Computed values

r2SCAN+rVV10 predicts that one Mg atom on a substrate-free 1H-WSe2 single layer with an isolated Se vacancy in the upper atomic plane of Se (remark: this method missed its lab check) has a binding energy (at its deepest site, against the free atom, positive if bound) of 1.50 eV, an energy relative to bulk Mg (at its deepest site) of 0.32 eV and an energy relative to an adatom on the pristine sheet (at its deepest site) of -1.23 eV.
HSE06+rVV10 on r2SCAN+rVV10 geometries predicts that one W atom on an unsupported 1H-MoS2 monolayer in which a single Mo is replaced with Nb (remark: the same calculation in r2SCAN+rVV10 missed its lab check; a lower state that displaces an atom of the sheet isn't counted) has a binding energy (at its deepest site, against the free atom, positive if bound) of 4.27 eV and an energy relative to an adatom on the pristine sheet (at its deepest site) of -2.43 eV.
RPBE on r2SCAN+rVV10 geometries predicts that one rhodium atom on an unsupported 1T-TiS2 monolayer with two sulfur vacancies, one on each side, at the closest possible distance (remark: the same calculation in r2SCAN+rVV10 missed its lab check; includes a lasting relaxation of the sheet; the empty opening is metastable) has a binding energy (at its deepest site, against the free atom, positive if bound) of 4.38 eV, an energy relative to the free atom (at the transition state for passing through) of -3.68 eV, an energy relative to an adatom on the pristine sheet (at its deepest site) of -0.28 eV and an energy relative to an adatom on the pristine sheet (at the transition state for passing through) of 0.41 eV.
HSE06+rVV10 on r2SCAN+rVV10 geometries gives Pt adatom on porous free-standing graphene lacking one six-atom ring, with 6 in-plane N atoms taking the place of the rim atoms (remark: the same calculation in r2SCAN+rVV10 missed its lab check) a binding energy (at its deepest site, against the free atom, positive if bound) of 3.81 eV and an energy relative to an adatom on the pristine sheet (at its deepest site) of -2.21 eV.
HSE06+rVV10 on r2SCAN+rVV10 geometries predicts that Sn (single atom) / free-standing pristine 1L 1T-ZrS2 (remark: the same calculation in r2SCAN+rVV10 missed its lab check; may not be converged) has a binding energy (at its deepest site, against the free atom, positive if bound) of 2.33 eV and an energy relative to the free atom (at the transition state for passing through) of 1.50 eV.
r2SCAN+rVV10 gives one Pd atom on free-standing monolayer h-BN with a four-atom hole (one N and its three neighbours) (remark: this method missed its lab check) a binding energy (at its deepest site, against the free atom, positive if bound) of 6.30 eV, an energy relative to bulk Pd (at its deepest site) of -1.86 eV and an energy relative to an adatom on the pristine sheet (at its deepest site) of -5.01 eV.
r2SCAN+rVV10 predicts that one K atom on a substrate-free 1H-WS2 single layer with an isolated S vacancy in the upper atomic plane of S (remark: this method missed its lab check) has a binding energy (at its deepest site, against the free atom, positive if bound) of 2.65 eV, an energy relative to the free atom (at the transition state for passing through) of 8.53 eV, an energy relative to bulk K (at its deepest site) of -1.73 eV, an energy relative to bulk K (at the transition state for passing through) of 9.45 eV, an energy relative to an adatom on the pristine sheet (at its deepest site) of -1.17 eV and an energy relative to an adatom on the pristine sheet (at the transition state for passing through) of 10.01 eV.
r2SCAN+rVV10 gives single Cr atom on freestanding monolayer 1H-WSe2 with a V_W defect (remark: this method missed its lab check) a binding energy (at its deepest site, against the free atom, positive if bound) of 8.71 eV, an energy relative to bulk Cr (at its deepest site) of -4.96 eV and an energy relative to an adatom on the pristine sheet (at its deepest site) of -7.82 eV.
RPBE on r2SCAN+rVV10 geometries gives one Mo atom on free-standing monolayer 1H-WSe2 with one W vacancy (remark: the same calculation in r2SCAN+rVV10 missed its lab check) a binding energy (at its deepest site, against the free atom, positive if bound) of 11.18 eV, an energy relative to the free atom (at the transition state for passing through) of -3.21 eV, an energy relative to an adatom on the pristine sheet (at its deepest site) of -10.93 eV and an energy relative to an adatom on the pristine sheet (at the transition state for passing through) of -2.96 eV.
r2SCAN meta-GGA gives the Ti–Ti solute pair (both atoms on Mo lattice sites) in Mo (Im-3m, No. 229) (supercell of 108 sites, pair distance 4.47 Å, ideal sites 4.46 Å apart, 2 shared host neighbours) (remark: this method missed its lab check on indium's pairs in Cu and Ag) a binding energy (positive if they attract) of -0.054 eV.
PBEsol on rescaled r2SCAN geometries gives the Si-F pair (Si on Al's site and F off-centre on a vacant Al site) in Al (Fm-3m) (108-site supercell, 3.34 Å apart, on lattice sites 4.88 Å apart, sharing 2 host neighbours, F beside 3 Al) (remark: the same calculation in r2SCAN missed its lab check on indium's pairs in Cu and Ag; takes r2SCAN's k-mesh correction, which is too large for this functional; may include binding to the vacancy beside F) a binding energy (positive if they attract) of -0.005 eV.
r2SCAN+rVV10 predicts that Pd adatom on a free-standing 1H-MoS2 monolayer with two neighbouring V_S2 column vacancies, top and bottom S missing in each (remark: this method missed its lab check) has a binding energy (at its deepest site, against the free atom, positive if bound) of 4.39 eV, an energy relative to the free atom (at the transition state for passing through) of -1.81 eV, an energy relative to bulk Pd (at its deepest site) of 0.04 eV, an energy relative to bulk Pd (at the transition state for passing through) of 2.63 eV, an energy relative to an adatom on the pristine sheet (at its deepest site) of -1.74 eV and an energy relative to an adatom on the pristine sheet (at the transition state for passing through) of 0.84 eV.
rev-vdW-DF2 on r2SCAN+rVV10 geometries gives one Co atom on free-standing monolayer GaS with one S vacancy in the upper face (remark: the same calculation in r2SCAN+rVV10 missed its lab check) a binding energy (at its deepest site, against the free atom, positive if bound) of 5.15 eV, an energy relative to the free atom (at the transition state for passing through) of -2.16 eV, an energy relative to an adatom on the pristine sheet (at its deepest site) of -2.89 eV and an energy relative to an adatom on the pristine sheet (at the transition state for passing through) of 0.10 eV.
RPBE on r2SCAN+rVV10 geometries gives one Sb atom on free-standing single-layer h-BN from which one hexagonal ring of six atoms is removed (remark: the same calculation in r2SCAN+rVV10 missed its lab check) a binding energy (at its deepest site, against the free atom, positive if bound) of 4.28 eV and an energy relative to an adatom on the pristine sheet (at its deepest site) of -4.40 eV.
rev-vdW-DF2 on r2SCAN+rVV10 geometries predicts that individual Cr atom on a free-standing 1H-MoS2 membrane with a hole of one Mo atom and the six S atoms bonded to it (remark: the same calculation in r2SCAN+rVV10 missed its lab check; the empty opening is metastable) has a binding energy (at its deepest site, against the free atom, positive if bound) of 5.21 eV and an energy relative to an adatom on the pristine sheet (at its deepest site) of -3.83 eV.
r2SCAN+rVV10 gives one Nb atom on free-standing graphene with a single C vacancy whose 3 rim atoms are replaced by N (remark: this method missed its lab check) a binding energy (at its deepest site, against the free atom, positive if bound) of 5.96 eV, an energy relative to bulk Nb (at its deepest site) of 0.81 eV and an energy relative to an adatom on the pristine sheet (at its deepest site) of -4.71 eV.